First-principles data

At the DD-PBE0 on HSE06 geometries level, N on the O site paired with a vacant O site in sinoite (Si₂N₂O) (charge +2, spin 1/2, about Cs symmetry, nucleus: N with 3 Si at 1.70 to 1.73 Å, 2.78 Å from the atom with the most spin, mean of 2 alike) shows a ¹⁴N isotropic hyperfine coupling constant of 1.72 MHz, a ¹⁴N dipolar HFCC A_dip (A∥ = A_iso + 2A_dip) of 1.78 MHz, a CQ(¹⁴N) of -2.07 MHz and a Voronoi spin population of the atom of 0.027 electrons.
According to hybrid DFT (HSE06), B on Si's site next to B on Si's site in β-Si3N4 in P63/m (charge -1, spin 1/2, about Cs symmetry, nucleus: N with 1 B at 1.59 Å and 2 Si at 1.73 Å, 2.65 Å from the atom with the most spin, mean of 2 alike) has a ¹⁴N isotropic hyperfine coupling constant of 3.26 MHz, a ¹⁴N dipolar HFCC A_dip (A∥ = A_iso + 2A_dip) of 1.15 MHz, a CQ(¹⁴N) of -2.65 MHz, an asymmetry parameter of the electric-field-gradient (EFG) tensor of 0.39, a Voronoi spin population of the atom of 0.017 electrons and an integrated s spin density inside the atomic PAW sphere of 0.001 electrons.
At the DD-PBE0 on HSE06 geometries level, a Mg-on-Ga substitution in wurtzite GaN in P6₃mc, No. 186 (charge 0, spin 1/2, about C1 symmetry, nucleus: N with 4 Ga at 1.94 to 1.96 Å, 3.13 Å from the atom with the most spin, mean of 2 alike) (remark: may not be the lowest state of this charge; the cell is far too small for this state) shows a ¹⁴N isotropic hyperfine coupling constant of 0.41 MHz, a ¹⁴N dipolar HFCC A_dip (A∥ = A_iso + 2A_dip) of 1.45 MHz, a CQ(¹⁴N) of 0.06 MHz and a Voronoi spin population of the atom of 0.025 electrons.
According to hybrid DFT (HSE06), an O-on-N substitution in BN in F4̄3m, No. 216 (charge 0, spin 1/2, about Td symmetry, nucleus: N with 4 B at 1.56 Å, 2.92 Å from the atom with the most spin, mean of 24 alike) (remark: this charge is never the stable one; may not be the lowest state of this charge; not fully relaxed; the cell is far too small for this state) has a ¹⁴N isotropic hyperfine coupling constant of 1.61 MHz, a ¹⁴N dipolar HFCC A_dip (A∥ = A_iso + 2A_dip) of -0.04 MHz, a CQ(¹⁴N) of 0.05 MHz, a Voronoi spin population of the atom of 0.002 electrons and an atomic p spin population ρp (PAW sphere) of -0.001 electrons.
At the DD-PBE0 on HSE06 geometries level, a Si-on-N substitution in wurtzite AlN (charge +1, spin 1, about Cs symmetry, nucleus: N with 4 Al at 1.86 to 1.90 Å, 3.04 Å from the atom with the most spin, mean of 2 alike) shows a ¹⁴N isotropic hyperfine coupling constant of 8.06 MHz, a ¹⁴N dipolar HFCC A_dip (A∥ = A_iso + 2A_dip) of 2.25 MHz, a CQ(¹⁴N) of 0.26 MHz and a Voronoi spin population of the atom of 0.087 electrons.